DFT results

## orthorhombic V2B3 (space group Cmcm, #63)
DFT (r2SCAN) results
Drude plasma frequency: 4.56 eV
RMS Fermi velocity: 4.08 ×10⁵ m/s
product of resistivity and mean free path: 10.3 ×10⁻¹⁶ Ω m²
lowest plasma frequency ω_p: 4.03 eV
highest plasma frequency ω_p in any direction: 5.07 eV
electrical resistivity times electron mean free path (ρ·λ) for transport along the best axis: 8.21 ×10⁻¹⁶ Ω m²

## Heusler Fe2TiSn (space group Fm-3m, #225)
DFT (r2SCAN) results
Re ε_r at 633 nm wavelength: 6.0
imaginary relative permittivity (2nk) at 633 nm: 15